Computed values

- amorphous Hf2Si2O5N2, reaction Hf-O + HBr → Hf-Br + H-O of one molecule with one Hf-O bond, at one 2.02 Å bond picked for a low transition state, with the attacked Hf bonded to 3 O and 2 N, and the leaving O to 1 Si and 1 Hf at an angle of 104° to the bond: transition-state theory on r²SCAN+rVV10 (remark: not checked against measurements; a learned potential made the glass; the attacked bond doesn't fully break; no tunnelling or back reaction) log10 of the prefactor in s⁻¹ (including the zero-point term, 25 °C) 13.4, log10 of the prefactor in s⁻¹ (including the zero-point term, 400 °C) 13.2, log10 of the prefactor in s⁻¹ (including the zero-point term, 900 °C) 13.2